Simulation summary

Calculations on a C atom (in C4H12N, which has no bond to the surface; bonded to 3 H and C; 2.6 Å above the adsorbate-free surface's top heavy atom) of reacted HNEt2 (turned into C4H12N (with H from the slab, with no bond to the surface)) on a-SiO2 (4.1 OH/nm²) (surface coverage 0.69 nm⁻²) with r2SCAN+rVV10 (remark: one small patch, and a learned potential made the glass; the surface is metastable, as it has a lower form; other products may be lower) yield a bond length C-H of 1.09 Å and a bond length C-C of 1.51 Å. With r2SCAN+rVV10, we obtain for a C atom (in CH3; bonded to 3 H, and to Si of the surface; one of 2 alike) of reacted InMe3 (split into CH3In (on Si) and 2 × CH3 (on Si)) on H-covered Si(100)-p(2×1) with all dimers doubly occupied (one H per dimer Si) (surface coverage 0.85 nm⁻²) (remark: other products may be lower) a bond length C-H of 1.09 Å, a bond length C-Si (to the surface) of 1.87 Å and a height above the adsorbate-free surface's top heavy atom of 2.8 Å. With r2SCAN+rVV10, we obtain for a C atom (in C12H10Mo; bonded to H and 2 C, and to 2 Ru of the surface) of reacted Mo(C6H6)2 (split into C12H10Mo (on Ru) and 2 × H (on Ru)) on bare Ru(0001) surface (surface coverage 0.99 nm⁻²) (remark: other products may be lower) a bond length C-H of 1.19 Å, a shortest bond length C-C of 1.44 Å, a longest bond length C-C of 1.47 Å, a shortest bond length C-Ru (to the surface) of 2.15 Å, a longest bond length C-Ru (to the surface) of 2.25 Å and a height above the adsorbate-free surface's top heavy atom of 1.8 Å. Calculations on a C atom (bonded to 3 H and C) of intact adsorbed BuSH on surface-hydroxylated m-HfO2(-111) (2.3 OH_t and 2.3 OH_br per nm²) (surface coverage 0.76 nm⁻²) with r2SCAN+rVV10 yield a bond length C-H of 1.09 Å, a bond length C-C of 1.52 Å and a height above the adsorbate-free surface's top heavy atom of 2.1 Å.